## orthorhombic IrB2 (iridium diboride) [No. 59], (100) surface plane, film thickness 6.3 Å
r2SCAN results
surface energy: 1.88 J/m2

## (10-10)-oriented hexagonal Ni2W surface [No. 191], film thickness 14.0 Å
HSE06 results
remark: doubtful: it includes the strain energy of another functional's geometry
surface energy: 2.73 J/m2

## (001)-oriented monoclinic Co2Zr2Sc3 surface [No. 12], film thickness 22.3 Å
r2SCAN results
surface energy: 1.54 J/m2

## NbPd2Al3 [P4/mmm], (101) surface, 8.5 Å film
r2SCAN results
surface energy: 1.91 J/m2

## CaPd2InGa [P4/nmm], (100) surface, 8.7 Å film
PBEsol results
surface energy: 1.00 J/m2

## (10-10)-oriented hexagonal AuIr2La3Mg3 surface [No. 189], film thickness 13.1 Å
PBEsol results
surface energy: 1.00 J/m2

## (10-10)-oriented trigonal Sn3Cu2Au surface [No. 164], film thickness 7.3 Å
PBEsol results
surface energy: 0.91 J/m2

## Sc3BiTe2 [Immm], (001) surface, 12.4 Å film
HSE12s results
remark: doubtful: it includes the strain energy of another functional's geometry
surface energy: 0.69 J/m2

## (100)-oriented orthorhombic Bi2SnAu surface [No. 59], film thickness 5.9 Å
HSE06 results
remark: doubtful: it includes the strain energy of another functional's geometry
surface energy: 0.40 J/m2

## (100)-oriented tetragonal Rh2CeB2C surface [No. 139], film thickness 7.6 Å
r2SCAN results
surface energy: 2.15 J/m2

## V3Rh2 [I4/mmm], (101) surface, 8.6 Å film
PET-MAD-S 1.6 (machine-learned potential) results
surface energy: 3.13 J/m2

## (10-10)-oriented hexagonal Ga3MnCa3Ge2 surface [No. 189], film thickness 12.0 Å
r2SCAN results
surface energy: 1.00 J/m2